PBEsol gives Y2BiO2 (I4/mmm) a lattice parameter a of 3.836 Å and a unit-cell edge length c of 13.34 Å. Experiment gives Y2BiO2 (I4/mmm) a = 3.872, c = 13.235 Å (ThCr2Si2 type, polycrystal, nominal O content x = 1.4, reductive, powder XRD Rietveld).
r²SCAN predicts that the Ga_Sn defect in AgInSnTe4 (I-4) (site fraction 1/5) has a lattice parameter a of 6.274 Å, a unit-cell edge length c of 12.30 Å, an average distance from the dopant site to its 4 nearest neighbors of 2.635 Å and a volume change per atom of -1.754 %.
r²SCAN gives CsClF2 (R-3m) a lattice parameter a of 5.015 Å and a unit-cell edge length c of 16.32 Å.
r²SCAN predicts that the Al_Ga defect in LiGaSi (F-43m) (site fraction 1/16) has a lattice parameter a of 5.838 Å, an average distance from the dopant site to its 8 nearest neighbors of 2.568 Å and a volume change per atom of 0.383 %.
r²SCAN predicts that W substituting for Ta in TaNbAl2 (P4/mmm) (1 in 8) has a lattice parameter a of 3.978 Å, a unit-cell edge length c of 4.175 Å, an average distance from the dopant site to its 12 nearest neighbors of 2.837 Å and a volume change per atom of -0.541 %.
r²SCAN predicts that Au substituting for Ir (site 3 of 3) in RuIr3 (C2/m) (1 in 24) has a lattice parameter a of 5.424 Å, a b of 5.421 Å, a unit-cell edge length c of 8.143 Å, an average distance from the dopant site to its 12 nearest neighbors of 2.756 Å and a volume change per atom of 0.660 %.
r²SCAN gives the As_Se defect in ordered HgS0.25Se0.5Te0.25 (Pmm2) (site fraction 1/8) a lattice parameter a of 4.374 Å, a b of 8.777 Å, a unit-cell edge length c of 6.213 Å, an average distance from the dopant site to its 4 nearest neighbors of 2.556 Å and a volume change per atom of -0.496 %.
r²SCAN predicts that the Li_Ti defect in C54 TiSi2 (Fddd) (doped with 25% lithium) has a lattice parameter a of 4.724 Å, a b of 8.276 Å, a unit-cell edge length c of 8.653 Å, an average distance from the dopant site to its 10 nearest neighbors of 2.729 Å and a volume change per atom of 0.937 %.
PBEsol predicts that a (100) film of MgAgCu2 (about 10 Å thick ({110} on the underlying tetragonal axes)) has a lattice parameter a of 3.848 Å, a b of 7.681 Å, an avg. NN distance r_NN of 2.627 Å and a separation of the outermost nuclei along the surface normal of 8.001 Å.
r²SCAN predicts that the Hf_La defect (8-fold site) in La4CuO7 (C2/m) (doped with 25% hafnium) has a lattice parameter a of 12.14 Å, a b of 4.023 Å, a unit-cell edge length c of 9.951 Å and a volume change per atom of 12.25 %.
r²SCAN gives the Li_Ga defect in Zr5Co2Ga (I4/mcm) (site fraction 1/4) a lattice parameter a of 7.252 Å, a unit-cell edge length c of 11.47 Å, an average distance from the dopant site to its 10 nearest neighbors of 3.031 Å and a volume change per atom of 0.304 %.
r²SCAN gives the Lu_La defect (next to 1 Sn and 5 Te) in La5SnTe4 (I4/m) (site fraction 1/15) a lattice parameter a of 10.28 Å, a unit-cell edge length c of 6.486 Å, an average distance from the dopant site to its 6 nearest neighbors of 3.112 Å and a volume change per atom of -1.353 %.
r²SCAN predicts that the Sr_Y defect in YAg2Si2 (I4/mmm) (site fraction 1/5) has a lattice parameter a of 4.172 Å, a unit-cell edge length c of 10.75 Å, an average distance from the dopant site to its 16 nearest neighbors of 3.304 Å and a volume change per atom of 1.787 %.
r²SCAN predicts that K3ZrNb2O9 (P-3m1) has a lattice parameter a of 5.740 Å and a unit-cell edge length c of 7.034 Å.
r²SCAN gives CrSbSe (P213) a lattice parameter a of 6.403 Å.
r2SCAN+D3(BJ) gives the Bi_S defect (site 7 of 8) in NbW3S8 (Pm) (site fraction 1/32) a lattice parameter a of 6.469 Å, a b of 3.217 Å, a unit-cell edge length c of 11.15 Å, an average distance from the dopant site to its 3 nearest neighbors of 2.950 Å and a volume change per atom of 1.704 %.